Simulation summary

We ran r2SCAN meta-GGA on Ru₄Cu₃O₁₂ [Im3̄, no. 204] and found that its bulk modulus is 241 GPa.
When VCo3Si4 [R3] is calculated with r2SCAN meta-GGA, the bulk modulus is 196 GPa.
When AlAuMg [F4̄3m, no. 216] is calculated with r2SCAN meta-GGA, the bulk modulus is 84 GPa.
We ran r2SCAN meta-GGA on V₆Hf₂Co₂TlNa₅O₂₄ [C2, no. 5] and found that its bulk modulus is 78 GPa.
When Ti26Ta3Nb3N32 [R3m] is calculated with r2SCAN meta-GGA, the bulk modulus is 302 GPa.
We ran r2SCAN meta-GGA on Cu₈Ge₃ [C2/m, no. 12] and found that its bulk modulus is 136 GPa.
We ran DFT (PBEsol) on CaB₂C₂ [P4/mbm, no. 127] and found that its bulk modulus is 140 GPa.
When Ir₄Ti₅ [P3̄m1, no. 164] is calculated with r2SCAN meta-GGA, the bulk modulus is 195 GPa.
When TiGeO₃ [R3̄, no. 148] is calculated with r2SCAN meta-GGA, the bulk modulus is 37 GPa.
When Ba2WO2N2 [P21/c] is calculated with r2SCAN meta-GGA, the bulk modulus is 69 GPa.
We ran r2SCAN meta-GGA on TcCuO₄ [P3₁21, no. 152] and found that its bulk modulus is 9 GPa.
We ran r2SCAN meta-GGA on Ni₂ZrSc₂ [C2/m, no. 12] and found that its bulk modulus is 90 GPa.
We ran r2SCAN+rVV10 on Bi₂TlTe₄ [R3̄m, no. 166] and found that its bulk modulus is 34 GPa.
When Sc5Pt26Te10 [I4] is calculated with r2SCAN meta-GGA, the bulk modulus is 64 GPa.
We ran r2SCAN meta-GGA on AlBeMgCuS₄ [I4̄, no. 82] and found that its bulk modulus is 81 GPa.
We ran r2SCAN+rVV10 on alpha-germanium nitride and found that its bulk modulus is 187 GPa. In experiments on it, the bulk modulus is 178 GPa (α).